## pentatungsten trisilicide (space group I4/mcm, tetragonal)
r2SCAN meta-GGA results
total magnetic moment per atom: 0.0 μB per atom

## PrPt3B (space group P4mm, tetragonal)
r2SCAN meta-GGA results
remark: 4f moments left out
total magnetic moment per atom: 0.0 μB per atom

## KBrCl2 (space group Pnma, orthorhombic)
r2SCAN+rVV10 results
total magnetic moment per atom: 0.0 μB per atom

## DyPaO4 (space group R-3m, rhombohedral)
r2SCAN meta-GGA results
remark: 4f moments left out
total magnetic moment per atom: 0.0 μB per atom

## Ba2ThN2 (space group P-3m1, trigonal)
r2SCAN+rVV10 results
remark: the magnetic order is undecided
total magnetic moment per atom: 0.0 μB per atom

## CsAs4O6Cl (space group P6/mmm, hexagonal)
HSE06+D3 results
total magnetic moment per atom: 0.0 μB per atom

## LiAlO2 (space group P63mc)
r2SCAN meta-GGA results
total magnetic moment per atom: 0.0 μB per atom

## NdBeSi (space group P63/mmc)
r2SCAN meta-GGA results
remark: 4f moments left out
total magnetic moment per atom: 0.0 μB per atom

## Zn2P2Se3S3 (space group R-3)
r2SCAN+rVV10 results
total magnetic moment per atom: 0.0 μB per atom

## Ra3CoScO6 (space group I4mm)
r2SCAN meta-GGA results
total magnetic moment per atom: 0.0 μB per atom

## Y3SbO7 (space group Cmcm)
r2SCAN meta-GGA results
total magnetic moment per atom: 0.0 μB per atom

## Lu2ThZrSb2 (space group C2/m, monoclinic)
r2SCAN+rVV10 results
total magnetic moment per atom: 0.0 μB per atom

## YAl3C3 (space group R3m, rhombohedral)
r2SCAN meta-GGA results
total magnetic moment per atom: 0.0 μB per atom

## LaRh6GaGe3 (space group P-6m2, hexagonal)
r2SCAN meta-GGA results
total magnetic moment per atom: 0.0 μB per atom

## LaRe2 (space group Fd-3m, cubic)
DFT (PBE) results
total magnetic moment per atom: 0.0 μB per atom

## CsInO2 (space group P6_3/mmc, hexagonal)
r2SCAN meta-GGA results
total magnetic moment per atom: 0.0 μB per atom

## SrNi2B2C (space group I4/mmm, tetragonal)
r2SCAN meta-GGA results
total magnetic moment per atom: 0.0 μB per atom

## Sm2Bi4O9 (space group P21212)
r2SCAN meta-GGA results
remark: 4f moments left out
total magnetic moment per atom: 0.0 μB per atom

## SrAgBi (space group P4/nmm, tetragonal)
r2SCAN meta-GGA results
total magnetic moment per atom: 0.0 μB per atom

## NaAcPo2 (space group R-3m, rhombohedral)
r2SCAN+rVV10 results
total magnetic moment per atom: 0.0 μB per atom

## Mg3Ti2O5 (space group I4/mmm, tetragonal)
r2SCAN meta-GGA results
remark: the magnetic order is undecided
total magnetic moment per atom: 0.0 μB per atom

## calcium cyanamide (space group R-3m, rhombohedral)
r2SCAN meta-GGA results
total magnetic moment per atom: 0.0 μB per atom

## Ac2BiAs (space group P4/mmm, tetragonal)
r2SCAN meta-GGA results
total magnetic moment per atom: 0.0 μB per atom

## TaO(PO4) (space group Cmcm)
r2SCAN meta-GGA results
total magnetic moment per atom: 0.0 μB per atom